Simulation summary

PbGeSi$_{16}$C$_2$ (No. 8) | r2SCAN (remark: doubtful: it includes the strain energy of another functional's geometry) | mixing energy relative to GeSi$_8$C and PbSi$_8$C in the R3m structure -1.332 meV/atom